Simulation summary

According to r2SCAN meta-GGA, an Y0.5Zr0.5O1.27N0.32/4H-SiC stack (remark: a learned potential made the glass) has an insulator density of 5.151 g/cm³ and an insulator's optical permittivity of 4.635. At the r2SCAN meta-GGA level, a Tm2O3/single-layer WSe2 stack (remark: a learned potential made the glass; this method failed its lab check) shows an insulator density of 8.942 g/cm³ and an insulator's optical permittivity of 3.737. According to r2SCAN meta-GGA, a Dy0.9Ta0.1O0.97N0.42/GaN stack (remark: a learned potential made the glass) has an insulator density of 8.287 g/cm³ and an insulator's optical permittivity of 4.581. At the r2SCAN meta-GGA level, a Tm0.7B0.3O1.5/4H-SiC stack (remark: a learned potential made the glass) shows an insulator density of 7.548 g/cm³ and an insulator's optical permittivity of 3.372. At the r2SCAN meta-GGA level, an Y0.8Nb0.2O1.7/GaN stack (remark: a learned potential made the glass) shows an insulator density of 4.928 g/cm³ and an insulator's optical permittivity of 3.976. According to r2SCAN meta-GGA, a B0.9Ti0.1O1.55/GaN stack (remark: a learned potential made the glass) has an insulator density of 1.670 g/cm³ and an insulator's optical permittivity of 2.120. According to r2SCAN meta-GGA, a Si0.8Al0.2O1.63N0.18/4H-SiC stack (remark: a learned potential made the glass) has an insulator density of 2.386 g/cm³ and an insulator's optical permittivity of 2.345. According to r2SCAN meta-GGA, a Si2Ta2O9/Si3Ge stack (remark: a learned potential made the glass; this method failed its lab check) has an insulator density of 4.570 g/cm³ and an insulator's optical permittivity of 2.940.